Simulation summary

MS1 gives Li2Ag2SeS (Pm) an energy of mixing ΔE_mix (reference states: LiAgS and LiAgSe, both in space group Pmn21) of 2.735 meV per atom.